Computed values

SevenNet-l3i5 (machine-learned potential) gives Al2O8PTa in No. 65 a bulk elastic modulus of 207 GPa. PET-MAD-S 1.6 (machine-learned potential) predicts that S2Sc2Se in No. 71 has a bulk elastic modulus of 56 GPa. DFT (PBEsol) gives Ti2Au2In3Ga in Fmmm a bulk elastic modulus of 116 GPa. SevenNet-l3i5 (machine-learned potential) predicts that IrNi2PdSi2 in No. 99 has a bulk elastic modulus of 251 GPa. SevenNet-0 (machine-learned potential) gives Mn2O6Ti in No. 162 (remark: not the ground state) a bulk elastic modulus of 234 GPa. DFT (r2SCAN) predicts that Y2MnCo2 in Immm (remark: doubtful) has a bulk elastic modulus of 76 GPa. hybrid DFT (HSE06) gives CoFeMoSi in No. 216 a bulk elastic modulus of 218 GPa. DFT (PBEsol) predicts that Ba2CuPt in No. 160 has a bulk elastic modulus of 20 GPa. PET-OMat-S (machine-learned potential) gives Ge2PdTa in No. 129 a bulk elastic modulus of 147 GPa. DFT (PBEsol) predicts that AgBr4Cu2K in No. 23 has a bulk elastic modulus of 13 GPa. DFT (PBEsol) predicts that CHfTi in No. 31 has a bulk elastic modulus of 185 GPa. DFT (PBEsol) predicts that AgZn2AlSe3S in Cm has a bulk elastic modulus of 67 GPa. DFT (PBEsol) predicts that As3LiO8 in No. 12 has a bulk elastic modulus of 38 GPa. SevenNet-l3i5 (machine-learned potential) gives In2Rh2Sn in No. 164 a bulk elastic modulus of 110 GPa. PET-OMAD-S (machine-learned potential) gives BaRh2Zn in No. 166 a bulk elastic modulus of 72 GPa. PET-OMAD-S (machine-learned potential) gives AgC2Cu2LiY4 in No. 139 a bulk elastic modulus of 86 GPa. DFT (PBEsol) predicts that Ba2F6Pb in No. 71 has a bulk elastic modulus of 66 GPa. DFT-LDA predicts that Ni3O2Se4 in No. 146 has a bulk elastic modulus of 108 GPa. DFT (r2SCAN) gives AlCu2Pd in No. 123 a bulk elastic modulus of 165 GPa. PET-OMat-S (machine-learned potential) gives AgBaCuSr in No. 216 a bulk elastic modulus of 26 GPa. DFT (PBEsol) gives NbRu2 in No. 187 a bulk elastic modulus of 267 GPa. GFN1-xTB (tight binding) predicts that Al4AsP2Sb in No. 111 has a bulk elastic modulus of 58 GPa. PET-MAD-S 1.6 (machine-learned potential) predicts that HfTaV in Imma has a bulk elastic modulus of 131 GPa. DFT (PBEsol) gives RuSnZr in No. 189 a bulk elastic modulus of 167 GPa.